HCl-modified Si(100) (6.8 HCl nm⁻² added to the bare p(2×2) buckled-dimer surface), recoil ejection of H from the surface, single recoil event of 3.861 eV, H knocked outward at 0° to the surface normal, starting 1.87 Å below the highest atom, 1 H-Si bond to the substrate, 1.18 nm² supercell at 0 K | r²SCAN molecular dynamics | surface-normal KE of H (t = 2.1 fs) 2.66 eV | surface-normal KE of H (t = 4.93 fs) 1.05 eV | surface-normal KE of H (t = 9.61 fs) 0.32 eV | surface-normal KE of H (t = 18.1 fs) 0.11 eV | surface-normal KE of H (t = 29.1 fs) 0.11 eV | surface-normal KE of H (t = 40.05 fs) 0.11 eV